Computed values

r2SCAN+SOC gives Va$_{\mathrm{Al}}^{0}$ (site 2 of 2) in Al$_{3}$Pd (Pnma) (32-atom supercell, Pd-rich conditions) (remark: doubtful: it includes the strain energy of another functional's geometry) a defect formation energy of 0.72 eV.
DFT-LDA gives a neutral S vacancy in RbNaZnS2 (C2/c) (30-atom cell, from the pure elements) (remark: doubtful: it includes the strain energy of another functional's geometry) a defect formation energy of 3.83 eV.
vdW-DF-cx gives Ti$_{\mathrm{Zr}}^{0}$ (next to 1 Ge and 4 Si) in ordered ZrTiGe$_{0.5}$Si$_{0.5}$ (P4mm) (24-atom host supercell, chemical potentials taken from the elemental phases) (remark: doubtful: it includes the strain energy of another functional's geometry) a defect formation energy of 0.71 eV.
GAM predicts that Ge$_{\mathrm{i}}^{0}$ in Ge$_{5}$Si$_{7}$ (P2) (48-atom supercell, Ge-rich conditions) (remark: doubtful: it includes the strain energy of another functional's geometry) has a defect formation energy of 3.69 eV.
DFT (r2SCAN) gives Va$_{\mathrm{Zr}}^{0}$ in NZr$_{2}$ (P$\bar{3}$m1) (27-atom supercell, N-rich conditions) a defect formation energy of 1.72 eV.
DFT-LDA predicts that Va$_{\mathrm{O}}^{0}$ (2-fold site) in hexagonal KLiO$_{4}$S (42-atom host supercell, chemical potentials taken from the elemental phases) (remark: doubtful: it includes the strain energy of another functional's geometry) has a defect formation energy of 3.60 eV.
DFT (PBEsol) predicts that Va$_{\mathrm{Nb}}^{0}$ in AlCuNbNi (F$\bar{4}$3m) (32-atom host supercell, chemical potentials taken from the elemental phases) has a defect formation energy of -0.99 eV.
r2SCAN+D4 gives Va$_{\mathrm{Zn}}^{0}$ in ordered Mg$_{0.75}$Zn$_{0.25}$Ga (P$\bar{1}$) (32-atom host supercell, chemical potentials taken from the elemental phases) a defect formation energy of 0.34 eV.
MACE-MPA-0+D3(BJ) (machine-learned potential) gives a neutral Rb vacancy in Rb2Zn3O4 (C2/c) (36-atom cell, from the pure elements) a defect formation energy of 2.34 eV.
DFT (PBEsol) gives Va$_{\mathrm{Ca}}^{0}$ (5-fold site) in Ca$_{4}$Pt$_{3}$ (R$\bar{3}$m) (28-atom supercell, Pt-rich conditions) a defect formation energy of 0.95 eV.
hybrid DFT (HSE06) predicts that Va$_{\mathrm{Mg}}^{0}$ in CaMg$_{2}$Pt$_{9}$ (R$\bar{3}$m) (36-atom host supercell, chemical potentials taken from the elemental phases) (remark: doubtful: it includes the strain energy of another functional's geometry) has a defect formation energy of 2.66 eV.
DFT (r2SCAN) predicts that S$_{\mathrm{Se}}^{0}$ (site 1 of 4) in ordered Cd$_{0.125}$Hg$_{0.875}$S$_{0.5}$Se$_{0.5}$ (Pm) (32-atom host supercell, chemical potentials taken from the elemental phases) has a defect formation energy of 0.06 eV.
SCAN predicts that Sn$_{\mathrm{Te}}^{0}$ (site 3 of 3) in ordered Sn$_{0.8}$Ge$_{0.2}$Te (C2/m) (30-atom host supercell, chemical potentials taken from the elemental phases) (remark: doubtful: it includes the strain energy of another functional's geometry) has a defect formation energy of 0.95 eV.
PET-OMat-S (machine-learned potential) gives Va$_{\mathrm{Cd}}^{0}$ (site 4 of 4) in ordered Cd$_{0.8}$Zn$_{0.2}$Se$_{0.4}$Te$_{0.6}$ (Imm2) (30-atom host supercell, chemical potentials taken from the elemental phases) a defect formation energy of 2.56 eV.
DFT (PBEsol) gives P$_{\mathrm{Ga}}^{0}$ (site 5 of 8) in ordered GaP$_{0.375}$As$_{0.625}$ (R3m) (48-atom host supercell, chemical potentials taken from the elemental phases) a defect formation energy of 2.54 eV.
SOGGA predicts that Va$_{\mathrm{Sb}}^{0}$ (site 1 of 3) in ordered InAs$_{0.25}$Sb$_{0.75}$ (Pm) (32-atom host supercell, chemical potentials taken from the elemental phases) (remark: doubtful: it includes the strain energy of another functional's geometry) has a defect formation energy of 2.30 eV.
DFT (r2SCAN) gives N$_{\mathrm{P}}^{0}$ (site 2 of 3) in As$_{2}$Ga$_{6}$NP$_{3}$ (P1) (24-atom host supercell, chemical potentials taken from the elemental phases) a defect formation energy of 1.46 eV.
PET-OMat-S (machine-learned potential) predicts that Va$_{\mathrm{Al}}^{0}$ in AlC$_{2}$Zr$_{5}$ (P$\bar{6}$m2) (32-atom host supercell, chemical potentials taken from the elemental phases) has a defect formation energy of 2.26 eV.
DFT (r2SCAN) predicts that a neutral Ge vacancy (9-fold site) in Ti5Ge3 (Fmmm) (32-atom cell, Ti-rich) has a defect formation energy of 1.18 eV.
PET-OMAD-S (machine-learned potential) predicts that Va$_{\mathrm{Pd}}^{0}$ in PdPt$_{2}$Zn$_{4}$ (I4/mmm) (28-atom host supercell, chemical potentials taken from the elemental phases) has a defect formation energy of 1.00 eV.
DFT (PBEsol) predicts that Rh$_{\mathrm{Pt}}^{0}$ (site 2 of 2) in MnPt$_{6}$Rh (I4/mmm) (32-atom host supercell, chemical potentials taken from the elemental phases) has a defect formation energy of 0.12 eV.
r2SCAN+rVV10 gives Va$_{\mathrm{B}}^{0}$ in B$_{6}$Co$_{4}$O$_{13}$ (I$\bar{4}$3m) (46-atom host supercell, chemical potentials taken from the elemental phases) (remark: not the ground state) a defect formation energy of 8.56 eV.
SOGGA11 predicts that Va$_{\mathrm{O}}^{0}$ (site 4 of 4) in Ba$_{2}$CsNb$_{3}$O$_{10}$ (P4/mmm) (32-atom host supercell, chemical potentials taken from the elemental phases) (remark: doubtful: it includes the strain energy of another functional's geometry) has a defect formation energy of 5.02 eV.
rVV10 predicts that N$_{\mathrm{i}}^{0}$ in ordered HfTa$_{0.5}$Nb$_{0.5}$C$_{2}$ (I4/mmm) (32-atom host supercell, chemical potentials taken from the elemental phases) (remark: doubtful: it includes the strain energy of another functional's geometry) has a defect formation energy of 3.74 eV.